compound & symmetry & case & theory & remark & result \\
\hline
Ca2SnGeTe4 & P2/m & Pb substituting for Sn, 1 in 4 & r2SCAN meta-GGA & - & substitutional energy -0.54 eV \\
Zr4Ti4Zn4Ga3Si & I222 & - & GGA-PBEsol & - & electronic density of states near the Fermi level (within about 0.4 eV) 0.747 states/eV per atom; excess enthalpy over a mechanical mixture of I$\bar{4}$m2 ZrTiZnGa and I$\bar{4}$m2 ZrTiZnSi -2.943 meV atom⁻¹ \\
Ba$_{2}$GeO$_{2}$Te$_{2}$ (010) surface & P2$_{1}$/m, No. 11 & 6.4 Å film & GGA-PBEsol & - & surface energy per unit area 0.20 J/m² \\
Mg$_{16}$O$_{4}$AsS$_{11}$ & Cm, No. 8 & - & AM05 & - & highest spin magnetic moment among all atomic sites 0.327 Bohr magnetons \\
BaCaZnSb$_{2}$ & Cmc2$_{1}$, No. 36 & neutral point defect V$_{\mathrm{Zn}}$, 30-atom cell, from the pure elements & r²SCAN+SOC & doubtful: it includes the strain energy of another functional's geometry & formation energy 1.59 eV \\
NaSO$_{4}$ (001) surface & P$\bar{1}$, No. 2 & 5.8 Å film & r²SCAN+D3(BJ) & - & EA 3.05 eV \\
lithium tetraselenophosphate & I$\bar{4}$2m, No. 121 & - & M06-SX & - & absorption edge at α = 10 μm⁻¹ 3.982 eV; reflectance (589 nm) 14.76 %; refractive index at a wavelength of 589 nm 2.248; extinction coefficient at 589 nm 0.000; refractive index at a wavelength of 193 nm 1.991; extinction coefficient at 193 nm 1.408 \\
W$_{3}$Se$_{4}$STe & P1, No. 1 & - & rev-vdW-DF2 & - & E$_{form}$ -0.52 eV/atom \\
SnPt$_{3}$SSe$_{7}$ & P3m1, No. 156 & neutral point defect V$_{\mathrm{Pt}}$ (site 3 of 3), 48-atom cell & r2SCAN meta-GGA & - & electronic density of states near the Fermi level (within about 0.4 eV) 0.273 states/eV per atom \\
AgCuGa$_{4}$ & P4/mmm, No. 123 & point defect Zn$_{\mathrm{Ag}}$, 1 in 4 & PET-MAD-S 1.6 (machine-learned potential) & - & substitutional energy -0.20 eV \\
stannite Cu2CdSiTe4 & I-42m & Co substituting for Cd, 1 in 4 & r2SCAN meta-GGA & - & substitutional energy 1.17 eV \\
SrAgCrSe$_{3}$ & P2$_{1}$/m, No. 11 & point defect Br$_{\mathrm{Se}}$ (next to 3 Ag and 1 Cr), 8.33% Br & r2SCAN meta-GGA & - & length of lattice vector a 7.824 angstrom; lattice constant b 3.968 angstrom; lattice parameter c 9.359 angstrom; doped-site bond distance d$_{avg}$, averaged over the 4 nearest neighbours 2.994 angstrom; lattice volume change on a per-atom basis 2.046 % \\
Mg$_{4}$IrPtAl$_{2}$ (11$\bar{2}$0) surface & P$\bar{6}$m2, No. 187 & 4.3 Å film & HSE06 hybrid DFT & doubtful: it includes the strain energy of another functional's geometry & surface energy per unit area 1.28 J/m² \\
Pu$_{2}$Rh$_{2}$In (100) surface & P4/mbm, No. 127 & 7.4 Å film & GGA-PBEsol & - & magnetic moment 2.04 μB/atom \\
EuFe$_{4}$Al$_{8}$ & I4/mmm, No. 139 & neutral point defect V$_{\mathrm{Fe}}$, 26-atom cell, from the pure elements & r2SCAN meta-GGA & doubtful & formation energy 1.81 eV \\
CoPt$_{3}$ & - & (111) film, about 11 Å thick, with Ti for the outermost Co & GGA-PBEsol & - & E$_{vac}$ − E$_{F}$ 5.37 eV \\